Computed values

AlBN2 (Pc), +1.5% [001] uniaxial strain, lateral dimensions fixed by rev-vdW-DF2 → total energy per atom referenced to zero strain 3.669 meV atom⁻¹, σ (uniaxial, tension positive) 8.644 GPa